Calculated properties

When C at the Σ5 (001) twist grain boundary in fcc Rh (one solute atom per 0.72 nm²) is calculated with r²SCAN (remark: this method missed its lab check), the ΔE_seg for the lowest-energy segregation site, bulk Rh interstitial reference (negative = attractive) is -0.58 eV.